Calculated properties

Crystal & Case & Theory & Remark & Shortest bond from adsorbate O to surface Hf [Å] & Shortest bond from adsorbate C to surface O [Å] & Shortest hydrogen bond (O-H···O, from the surface's H to the acceptor) [Å] & Largest change in C-O bond length on adsorption [Å] \\
\hline
CO2 on hydroxylated monoclinic HfO2(001) with 7.6 bridging OH per nm² & 0.95 intact molecules per nm² & r²SCAN+rVV10 & a bond of the surface opens & 2.16 & 1.28 & 1.91 & 0.261 \\